GaNi<sub>3</sub>Te<sub>2</sub>, two-dimensional (2D) nanosheet, 180°-twisted bilayer, Te-on-Ga stacking by PBEsol+DMFT → maximum long-time d-shell magnetic moment in the paramagnetic phase 0.087 μB, largest instantaneous d-electron local moment 0.997 μB, quasiparticle mass renormalization 1.312
Hf4C2TeSe (R3m), 1 + 1 superlattice by MACE-MPA-0 (machine-learned potential) → bulk modulus K 167 GPa
tetragonal InPtCoMg (P4/mmm, #123), superlattice with 2/2 periodicity by GGA-PBEsol → enthalpy of formation -0.28 eV atom⁻¹
ScHf2P (Cmcm) by HSE → atomic volume 19.6 Å³ per atom
Sr3Pb3N2Bi2 (P-3m1), 2 + 2 superlattice by GGA-PBEsol → enthalpy of formation -0.39 eV atom⁻¹
Zr4Co4NiPd (Pmmm), 1 + 1 superlattice by r²SCAN → mass density 8.248 g cm⁻³, mean nearest-neighbor separation 2.412 Å, lattice parameter along the a axis 4.072 Å, unit cell dimension b 5.135 Å, unit cell dimension c 7.374 Å, Ni–neighbour distance averaged over the 4 closest atoms 2.495 Å
orthorhombic Al<sub>3</sub>CuNiCo (Pmmm, #47), superlattice with 1/1 periodicity by GGA-PBEsol → electronic DOS in a window of about ±0.4 eV centered on the Fermi energy 0.437 states/eV per atom, spin polarization ratio near the Fermi energy -3.35 %, largest on-site spin moment 0.277 μB
cubic NiGe<sub>2</sub> (Fm-3m, #225) by RPA@r2SCAN → enthalpy of formation -0.06 eV atom⁻¹